Computed values

FeIr6Cu in P4/mmm by LDA (remark: doubtful; without LO-TO splitting) → highest phonon wavenumber at q = 0 (without LO–TO splitting) 240 cm-1
FeCo3B4 in Pmm2 by MACE-MPA-0 (machine-learned potential) (remark: without LO-TO splitting) → highest phonon wavenumber at q = 0 (without LO–TO splitting) 716 cm-1
Au6Si2O7 in C2/m by MACE-MPA-0 (machine-learned potential) (remark: without LO-TO splitting) → highest phonon wavenumber at q = 0 (without LO–TO splitting) 1039 cm-1
La2Cr2CSi2 in I4/mmm by LDA (remark: without LO-TO splitting) → highest phonon wavenumber at q = 0 (without LO–TO splitting) 579 cm-1
PbMg5Se4Te2 in P3m1 by PET-OMat-S (machine-learned potential) (remark: without LO-TO splitting) → highest phonon wavenumber at q = 0 (without LO–TO splitting) 294 cm-1
Mg2Sn2P3As in C2 by PBEsol (remark: without LO-TO splitting) → highest phonon wavenumber at q = 0 (without LO–TO splitting) 353 cm-1
MoWO6 in P4mm, (001) plane strained biaxially by -2% by PBEsol (remark: without LO-TO splitting) → highest phonon wavenumber at q = 0 (without LO–TO splitting) 1071 cm-1
YLuCu2In4 in Amm2 by MACE-MPA-0 (machine-learned potential) (remark: without LO-TO splitting) → highest phonon wavenumber at q = 0 (without LO–TO splitting) 162 cm-1
PbCdSe2 in P3m1 by PET-MAD-S 1.6 (machine-learned potential) (remark: without LO-TO splitting) → highest phonon wavenumber at q = 0 (without LO–TO splitting) 172 cm-1
Fe3GeN in Cmcm by PET-OMat-S (machine-learned potential) (remark: without LO-TO splitting) → highest phonon wavenumber at q = 0 (without LO–TO splitting) 580 cm-1
Pd2Ge3 in P63/mmc by PBEsol (remark: without LO-TO splitting) → highest phonon wavenumber at q = 0 (without LO–TO splitting) 223 cm-1
CdHg2S2Se in R3m by PET-OMAD-S (machine-learned potential) (remark: without LO-TO splitting) → highest phonon wavenumber at q = 0 (without LO–TO splitting) 279 cm-1
GaBPAs in Pmm2 by PET-OMat-S (machine-learned potential) (remark: without LO-TO splitting) → highest phonon wavenumber at q = 0 (without LO–TO splitting) 621 cm-1
IrCo3Ni4Ge4 in P3m1 by MACE-MPA-0 (machine-learned potential) (remark: without LO-TO splitting) → highest phonon wavenumber at q = 0 (without LO–TO splitting) 265 cm-1
La4MgIn3 in R-3m by PET-OMat-S (machine-learned potential) (remark: without LO-TO splitting) → highest phonon wavenumber at q = 0 (without LO–TO splitting) 175 cm-1
HfNb2Cu in P4/mmm by LDA (remark: without LO-TO splitting) → highest phonon wavenumber at q = 0 (without LO–TO splitting) 226 cm-1